When titanium at an interstitial site in GaN (charge +2, spin 1, about C3v symmetry, nucleus: Ga with 4 N at 1.94 to 1.98 Å, 3.79 Å from the atom with the most spin, mean of 3 alike) is calculated with DD-PBE0 on HSE06 geometries (remark: the isotropic part lacks core polarization), the A_iso(⁶⁹Ga) is 9.49 MHz and the Ga-69 dipolar hyperfine constant A_dip (A∥ = A_iso + 2A_dip) is 0.45 MHz.